Computed values

Within HISS, a substitutional Ge impurity at the I site (site 2 of 2) in a sheet of I$_4$InLiO$_{12}$ (1 in 8) (remark: doubtful) is found to have an electron affinity of 5.94 eV.

Within PBEsol+DMFT, a substitutional Sn impurity at the Ti site (site 1 of 3) in CCrN$_3$Ti$_3$ [R3m] (16.7% Sn) is found to have a largest lasting moment of a d shell in the paramagnet of 2.359 μB and a largest instantaneous moment of a d shell of 2.719 μB.

The (110) surface of ThIrBi [F-43m] (9.6 Å film) was studied in HISS, where its calculated band gap equals 0.52 eV.

Within r²SCAN, a substitutional Hg impurity at the Zn site (site 4 of 7) in MgS$_5$Te$_3$Zn$_7$ [Cm] (1 in 14) is found to have a lattice constant a of 27.34 Å, a lattice constant b of 4.060 Å, a lattice constant c of 7.017 Å, a mean distance from the doped site to its 4 nearest neighbours of 2.630 Å and a change in volume per atom of 1.660 %.

the BO$_2$SeY (100) surface [Cmc2$_1$] (8.4 Å film) was studied in HSE, where its calculated smallest direct gap equals 3.645 eV.

Within r²SCAN, the BrCl$_3$Cs$_2$Sn (100) surface [I4mm] (11.0 Å film) is found to have an electron affinity of 2.22 eV.

the Ca$_2$Ir$_2$La$_3$ (110) surface [C2/m] (3.7 Å film) was studied in GGA-PBEsol, where its surface energy equals 0.87 J/m2.

AuSb$_2$Sn [I$\bar{4}$2d] was studied in GGA-PBEsol, where its density of states within about 0.4 eV of the Fermi level equals 0.439 states/eV per atom.